We ran r²SCAN on BiAlK [Immm, #71] and found that its E_f is -0.2 eV atom⁻¹.
When Al2Pt5Y [I4/mmm, #139] is calculated with r²SCAN, the compression modulus is 190 GPa.
We ran r²SCAN on Tc2Ga2Mg2O9 [P-3c1, #165] and found that its E_f is -2.1 eV atom⁻¹.
When GaCuMn2 [I4/mmm, #139] is calculated with r²SCAN, the volume per atom is 14 Å³/atom.
When AlHfMg [P4/mmm, #123] is calculated with r²SCAN, the magnetization M is 0.0 μB/atom.
We ran r²SCAN+rVV10 on Mo2ZrO7 [Pnna, #52] and found that its E_f is -2.6 eV atom⁻¹.
We ran r²SCAN on Ta6MnCo9Si2 [P-3m1] and found that its compression modulus is 253 GPa.
When Ru2CuO6 [Pbcn, #60] is calculated with r²SCAN+U, the mass per unit volume is 6.33 g/cm³.